Computed values

Calculations on a free-standing (0001) film of 7 cation layers cut from wurtzite (P63mc) AlN (2×2 cell, with 3 × (OH⁻ added on the positive face and H⁺ added on the negative face), doped with 1 Y for Al per 33 Å² cell, dopants in the outermost cation layer at the polarization's negative face) with r2SCAN+rVV10 (remark: not checked against measurements; includes a lasting rearrangement of the host; sensitive to the arrangement of H) yield a change on doping in the vacuum-level step (polarization's positive face minus polarization's negative face) of 1.94 eV.

Calculations on a vacuum-separated ZrO2 (111) slab containing 6 cation planes and constructed from the non-centrosymmetric orthorhombic structure (space group Pca2_1) (polar axis c, with 1 × (OH⁻ added on the positive face and H⁺ added on the negative face), doped with 1 La for Zr and 1 interstitial H per 46 Å² cell, dopants in the outermost cation layer at the polarization's positive face) with r2SCAN+rVV10 (remark: not checked against measurements; sensitive to the arrangement of H) yield a change on doping in the vacuum-level step (polarization's positive face minus polarization's negative face) of -0.62 eV.

Calculations on the 7-cation-layer free-standing (0001) slab of hexagonal wurtzite GaN (P63mc) (2×2 supercell, 3 × (OH⁻ on the +P face, H⁺ on the −P face), 1 Sc_Ga per 35 Å² cell in the outermost −P cation layer) with r2SCAN on r2SCAN+rVV10 geometries (remark: not checked against measurements; sensitive to the arrangement of H) yield a change on doping in the vacuum-level step (polarization's positive face minus polarization's negative face) of -0.06 eV.

With r2SCAN+rVV10, we obtain for a vacuum-separated ZrO2 (111) slab containing 6 cation planes and constructed from the non-centrosymmetric orthorhombic structure (space group Pca2_1) (polar direction [001], 1×2 periodicity, 2 each of OH⁻/H⁺ adsorbed on the positive/negative surface, 2 Zr-site Y and 1 V_O, all per 92 Å² cell, dopants in the film's center) (remark: not checked against measurements; sensitive to the arrangement of H; its sign can depend on which middle layer the dopants took) a change on doping in the vacuum-level step (polarization's positive face minus polarization's negative face) of -0.35 eV.